Simulation summary

HSE06 ΔSCF on r2SCAN geometries gives the O atom (of those within 4 Å) whose 1s level changes most at an O vacancy holding one H (charge +1) in amorphous In-Ga-Zn oxide (In:Ga:Zn = 1:1:4) (remark: not checked against measurements; a learned potential made the glass; without the cell's charged background, about 0.2 eV higher per unit of positive charge; some sites include a lasting rearrangement of the glass) a mean shift in O 1s core-electron binding energy (ΔCEBE) across 18 sites, measured from the oxygen average in the defect-free film of 0.30 eV, an O 1s binding energy minus its mean over O atoms in the defect-free film, lowest of 18 sites of -0.86 eV, an Eb(O 1s, highest of 18 sites) − Eb(O 1s, defect-free film mean) of 1.03 eV, an O 1s core-level binding energy shift relative to the O average in the defect-free film, averaged over the 4 sites bonded to 1 Ga and 3 Zn of 0.27 eV and an O 1s core-level binding energy shift relative to the O average in the defect-free film, averaged over the 4 sites bonded to 2 In and 2 Zn of 0.62 eV.

BEEF-vdW on rev-vdW-DF2 geometries gives an ordered monolayer of the phosphonic acid C11H26NO3P (R-PO(OH)2 → RPO3H* + ½ H2, R = 11-aminoundecyl) on clean Ir(111) (remark: not checked against measurements; a thicker slab probably binds a little more strongly; a small difference, which magnifies errors) a differential reaction energy per molecule from 3.93 to 4.49 molecules/nm² (negative = favorable) of -1.5 eV and a differential reaction energy per molecule from 4.49 to 5.24 molecules/nm² (negative = favorable) of 1.4 eV.